Computed values

compound  case  functional  remark  XPS chemical shift of Hf 4f7/2 from the substrate component [eV]
amorphous HfO2 with 6.7 OH per nm²  surface Hf atom (bonded to 6 O, and to O of the adsorbate; 3.7 Å below the adsorbate-free surface's top heavy atom) beside reacted HCHO (turned into CH3O2 (with OH from the slab, on Hf)), coverage 0.84 per nm²  PBEsol ΔSCF on r²SCAN+rVV10 geometries  its lab check passed, but had no case like this; one small patch, and a learned potential made the glass; other products may be lower; less sure for a transition metal in a compound  0.48